| formula | case | theory | remark | result |
|---|---|---|---|---|
| an O vacancy with 2 N in place of 2 O beside it near the interface of amorphous Al2O3 on β-Ga2O3(-201) | 1.1 Å into the β-Ga2O3 from interface 1 | DFT-HSE06 | one site in one model; the defect moves or rebonds away from this site; a broken-symmetry spin state | net spin moment (charge state +2) 0.00 μB; largest Hirshfeld spin of one atom, on N (charge state +2) 0.77 μB |
| Si4O5N2 layer on Si(001) | Si dangling bond (backed by three Si, a model of the Pb1 centre) with As in place of the Si near the interface, d_int = 1.1 Å (in Si, from interface #2) | DFT-HSE06 | one site in one model | net spin moment (charge state +1) 1 μB; length of the As atom's shortest bond, to Si (charge state +1) 2.347 Å; intrinsic atomic orbital (IAO) charge of the As atom (charge state +1) -0.06 e; largest Hirshfeld spin of one atom, on As (charge state +1) 0.64 μB |
| Si dangling bond (backed by two Si and one Ge) with added F near the interface of SiO2 on Si0.5Ge0.5(001) strained to Si | distance from interface 2 into the Si0.5Ge0.5: 0.8 Å | DFT-HSE06 | one site in one model | net spin moment (charge state 0) 0.00 μB; length of the F atom's shortest bond, to Si (charge state 0) 1.608 Å; intrinsic atomic orbital (IAO) charge of the F atom (charge state 0) -0.53 e |
| missing O atom near the interface of a HfSiO4 film on Si(001) | HfSiO4 on the top face of Si(001), site bonded to 1 Hf plus 1 Si in the amorphous HfSiO4, 5.6 Å from interface 1 | DFT-HSE06 | one site in one model | net spin moment (charge state 0) 0.00 μB; shortest distance across the vacancy, Si-Hf (charge state 0) 2.99 Å |
| an O vacancy near the interface of amorphous Al2O3 on monolayer WSe2 | 5.5 Å into the amorphous Al2O3 from interface 2, at a site bonded to 3 Al | HSE06+D3(BJ) | one site in one model | net spin moment (charge state +1) 1 μB; shortest distance across the vacancy, Al-Al (charge state +1) 2.85 Å; largest Hirshfeld spin of one atom, on Al (charge state +1) 0.33 μB |
| oxygen vacancy (V_O) close to the interface of gallium-terminated GaAs(001) with HfO2 | 3.5 Å into the amorphous HfO2 from interface 2, the lower cation-terminated (001) face of GaAs against HfO2, at a site bonded to 2 Hf | DFT-HSE06 | one site in one model | net spin moment (charge state 0) 0.00 μB; shortest distance across the vacancy, Hf-Hf (charge state 0) 3.34 Å |
| Ga dangling bond (backed by three N) with Mg in place of the Ga near the interface of Al2SiO5 on GaN(0001) | at a depth of 0.8 Å in GaN, measured from interface 1 between its Ga face (0001) and Al2SiO5 | DFT-HSE06 | one site in one model | net spin moment (charge state 0) 0.00 μB; length of the Mg atom's shortest bond, to N (charge state 0) 2.001 Å; intrinsic atomic orbital (IAO) charge of the Mg atom (charge state 0) 1.63 e |
| isolated C atom on free-standing pristine single-layer 1H-MoS2 | at the saddle point for passage through the sheet | RPBE-D3(0) on r2SCAN+rVV10 geometries | bonds of the sheet break open | net spin moment 2 μB |
| aluminum substituting for gallium near the interface of amorphous Al2O3 on amorphous InGaZnO4 | interface 1, depth 0.4 Å into a-InGaZnO4, 4 oxygen neighbors | DFT-HSE06 | one site in one model | net spin moment (charge state 0) 0.00 μB; length of the Al atom's shortest bond, to O (charge state 0) 1.756 Å; intrinsic atomic orbital (IAO) charge of the Al atom (charge state 0) 1.25 e |
| N on O's site near the interface of SiO2 on Si(001) | interface 2, depth 5.5 Å into a-SiO2, 2 silicon neighbors | DFT-HSE06 | one site in one model | net spin moment (charge state 0) 1 μB; length of the N atom's shortest bond, to Si (charge state 0) 1.693 Å; intrinsic atomic orbital (IAO) charge of the N atom (charge state 0) -0.80 e; largest Hirshfeld spin of one atom, on N (charge state 0) 0.75 μB |
| near-interface C_O plus H in an a-Al2O3/a-InGa3Zn2O8 stack | within non-crystalline InGa3Zn2O8, 1.8 Å from interface no. 1 | DFT-HSE06 | one site in one model | net spin moment (charge state -1) 0.00 μB |
| C vacancy near the 4H-SiC/nitrided SiO2 interface, polar faces | 3.8 Å into the 4H-SiC from interface 1, the Si face, (0001), of 4H-SiC against nitrided SiO2, at a site bonded to 4 Si | DFT-HSE06 | one site in one model | net spin moment (charge state +1) 1 μB; shortest distance across the vacancy, Si-Si (charge state +1) 3.05 Å; largest Hirshfeld spin of one atom, on Si (charge state +1) 0.23 μB |
| an O vacancy near the interface of amorphous SiO2 on β-Ga2O3(-201) | 3.8 Å into the β-Ga2O3 from interface 2, at a site bonded to 3 Ga | DFT-HSE06 | one site in one model | net spin moment (charge state +1) 1 μB; shortest distance across the vacancy, Ga-Ga (charge state +1) 2.83 Å; largest Hirshfeld spin of one atom, on Ga (charge state +1) 0.30 μB |
| an O vacancy with added H and F near the interface of Al2O3 on GaN(0001) | 0.8 Å into the amorphous Al2O3 from interface 1, the Ga face, (0001), of GaN against Al2O3 | DFT-HSE06 | one site in one model | net spin moment (charge state 0) 0.00 μB |
| nitrogen substituting for oxygen near the interface of amorphous HfO2 on amorphous InGa3Zn2O8 | site with 2 Hf and 1 In neighbors in amorphous InGa3Zn2O8, 0.1 Å away from interface 1 | DFT-HSE06 | one site in one model | net spin moment (charge state +4) 1 μB; length of the N atom's shortest bond, to O (charge state +4) 1.293 Å; intrinsic atomic orbital (IAO) charge of the N atom (charge state +4) 0.09 e; largest Hirshfeld spin of one atom, on N (charge state +4) 0.46 μB |
| a P vacancy near the interface of pseudomorphic In0.5Ga0.5As on InP(001) | 5.2 Å into the InP from interface 1, at a site bonded to 4 In | DFT-HSE06 | one site in one model | net spin moment (charge state +1) 0.00 μB; shortest distance across the vacancy, In-In (charge state +1) 3.29 Å |